Simulation summary

When FeCoNi5Pt in Immm is calculated with PBEsol, the bulk modulus B0 is 235 GPa.
When Ga4PdRh2Y in R-3m is calculated with PBEsol, the bulk modulus B0 is 124 GPa.
When In5TaTi6 in Cmmm is calculated with PET-OMat-S (machine-learned potential), the bulk modulus B0 is 100 GPa.
We ran PBEsol on IrTi2Ge2 in P4/mnc and found that its bulk modulus B0 is 176 GPa.
We ran PET-OMat-S (machine-learned potential) on Fe2VTiTa2 in C2/m and found that its bulk modulus B0 is 188 GPa.
We ran PET-MAD-S 1.6 (machine-learned potential) on Ag5LaF8 in I-4m2 and found that its bulk modulus B0 is 69 GPa.
When Ir3VTi4 in I4/mmm is calculated with PET-OMat-S (machine-learned potential), the bulk modulus B0 is 200 GPa.
We ran PBEsol on Ga2AsBi in I-42d and found that its bulk modulus B0 is 53 GPa.